Simulation summary

compound  system  method  remark  net Bader charge on the Ga atom [e]  sum of the Bader charges of the ligands [e]  Δz(Ga), outward positive [Å]  bond length from the Ga atom to its nearest bonded surface atom [Å]  residual coordination number of the Ga atom to the surface
GaN(0001), with three Cl for every four top Ga atoms  top Ga atom (originally bonded to 3 N and 2 Cl) carrying 2 I (the surface has 2 Cl fewer), 1.05 nm² cell  r2SCAN+rVV10  a state may be metastable; the polar slab has an unscreened field  1.32  -0.65  2.89  2.26  2